First-principles data

indium gallium aluminum antimonide (InGa5Al2Sb8) [R3m] by DFT (r2SCAN) => volume 29.8 Å³/atom
YNiHgGe2 [I-4m2] by DFT-LDA => formation energy per atom -0.37 eV per atom